Simulation summary

With rev-vdW-DF2//r2SCAN+rVV10, we obtain for the reaction O-[C3H9Si]* + Ta(NMe2)5 → O-Ta(NMe2)4* + [C3H9Si]NMe2 (Ta(NMe2)5 = pentakis(dimethylamido)tantalum) at a full inhibitor layer of (dimethylamino)trimethylsilane (bound by SiMe3(NMe2) + H* → SiC3H9* + C2H7N; 0.7 per nm²) on methyl-terminated amorphous SiO2 with residual OH (2.8 Si-CH3 and 1.4 OH per nm²), a model of SiOCH (1.45 nm² surface unit cell) (remark: not checked against measurements; one patch of a glass that a learned potential made; the slab may have a lower form) a reaction energy (from the separated reactants to the adsorbed products) of -0.41 eV.
Calculations on the reaction Ru(PhEt)* → Ru* + PhEt* on Ru(10-11) (PhEt: ethylbenzene) with optB88-vdW//rev-vdW-DF2 (remark: this method puts whole depositions too far uphill) yield a reaction energy (each species adsorbed separately) of -0.22 eV.
Calculations on the reaction Ru(CH3C(O)CC(CH3)O)(acac)(CO)2* → Ru(acac)(CO)2* + CH3C(O)CC(CH3)O* on Al-terminated RuAl(100) (acac: acetylacetonate) with rev-vdW-DF2 (remark: this method puts whole depositions too far uphill; a bond is so stretched that an adsorbate may be little more than its pieces) yield a reaction energy (each species adsorbed separately) of -1.30 eV.
Calculations on the reaction CH3C(CH)N* → CH3CN* + CH* on Ni(111) with optB88-vdW//rev-vdW-DF2 (remark: not checked against measurements) yield a reaction energy (each species adsorbed separately) of -0.08 eV.